Task: estimate the DFT-PBEsol result for monoclinic zirconium tantalum carbide (Zr$_{5}$Ta$_{3}$C$_{4}$) in Cm (remark: doubtful: the cell and its end members may not have kept one structure).
Answer: energy of mixing ΔE$_{mix}$ (reference states: Ta$_{2}$C and Zr$_{2}$C, both in space group P-3m1) 32.00 meV/atom